CuAuNb₂Sc₂ (Cm), +1.5% biaxial strain in the (001) plane by DFT-PBEsol => calculated band-gap energy 0.00 eV
In₂Li₂RbCs₃Br₁₂ (R3m), on the lattice of Cs3RbLi2In2Cl12 by HSE06@PBE => calculated band-gap energy 3.51 eV